{"compound": "Li3 O8 Pd1 Tl3", "space_group": "R-3m", "method": "r2SCAN", "m*_DOS (electrons) [mₑ]": 0.45, "effective density of states at the conduction band edge at room temperature [cm^-3]": 7.7e+18, "energy separation to the next conduction band [eV]": 1.35, "effective hole mass [mₑ]": 2.4, "density-of-states mass md* for holes [mₑ]": 3.4, "effective density of states for holes at room temperature [cm^-3]": 1.6e+20}
{"compound": "Cs2 F8 Ni3", "space_group": "C2/m", "method": "r²SCAN+U", "m*_DOS (electrons) [mₑ]": 19, "effective density of states at the conduction band edge at room temperature [cm^-3]": 2e+21, "energy separation to the next conduction band of the same spin [eV]": 0.00, "ΔE from CBM to opposite-spin CBM [eV]": 0.12, "effective hole mass [mₑ]": 39, "density-of-states mass md* for holes [mₑ]": 14}
{"compound": "Nb1 O6 Ti1 Y1", "space_group": "P-31c", "method": "r2SCAN", "m*_DOS (electrons) [mₑ]": 11, "effective density of states at the conduction band edge at room temperature [cm^-3]": 8.8e+20, "energy separation to the next conduction band [eV]": 0.00, "effective hole mass [mₑ]": 2.8, "density-of-states mass md* for holes [mₑ]": 8.4, "effective density of states for holes at room temperature [cm^-3]": 6.1e+20}
{"compound": "Cr1 O5 V2", "space_group": "Cc", "method": "r²SCAN+U", "m*_DOS (electrons) [mₑ]": 6.6, "effective density of states at the conduction band edge at room temperature [cm^-3]": 4.3e+20, "energy separation to the next conduction band of the same spin [eV]": 0.00, "ΔE from CBM to opposite-spin CBM [eV]": 0.89, "effective hole mass [mₑ]": 7.7, "density-of-states mass md* for holes [mₑ]": 7.5}
{"compound": "F5 O1 Sb1 Tl2", "space_group": "I4mm", "method": "r²SCAN+rVV10", "m*_DOS (electrons) [mₑ]": 1.2, "effective density of states at the conduction band edge at room temperature [cm^-3]": 3.3e+19, "energy separation to the next conduction band [eV]": 1.05, "effective hole mass [mₑ]": 1.4, "density-of-states mass md* for holes [mₑ]": 6.1, "effective density of states for holes at room temperature [cm^-3]": 3.8e+20}
{"compound": "K2PuW3O12", "space_group": "R-3m", "method": "r2SCAN", "m*_DOS (electrons) [mₑ]": 2.5, "effective density of states at the conduction band edge at room temperature [cm^-3]": 9.8e+19, "energy separation to the next conduction band of the same spin [eV]": 0.00, "effective hole mass [mₑ]": 3.5, "density-of-states mass md* for holes [mₑ]": 3.8, "effective density of states for holes at room temperature [cm^-3]": 1.9e+20}
{"compound": "Au1 K1 P1 Rb1", "space_group": "P2₁/m", "method": "r²SCAN+rVV10", "m*_DOS (electrons) [mₑ]": 0.39, "effective density of states at the conduction band edge at room temperature [cm^-3]": 6.2e+18, "energy separation to the next conduction band [eV]": 0.79, "effective hole mass [mₑ]": 2.6, "density-of-states mass md* for holes [mₑ]": 2.3, "effective density of states for holes at room temperature [cm^-3]": 9e+19}
{"compound": "O28 S8 Sr2 Ti1", "space_group": "P2₁/c", "method": "r2SCAN", "m*_DOS (electrons) [mₑ]": 25, "effective density of states at the conduction band edge at room temperature [cm^-3]": 3.1e+21, "energy separation to the next conduction band [eV]": 0.00, "effective hole mass [mₑ]": 13, "density-of-states mass md* for holes [mₑ]": 13, "effective density of states for holes at room temperature [cm^-3]": 1.2e+21}